Crystal  Space group  Method  Remark  Result
GeSi11  #156  GFN1-xTB (tight binding)  -  single-crystal elastic constant C33 158.8 GPa; single-crystal elastic constant C44 40.67 GPa
NbO6SbSr2  #87  MACE-MPA-0 (machine-learned potential)  without LO-TO splitting  highest phonon wavenumber at q = 0 (without LO–TO splitting) 690 cm-1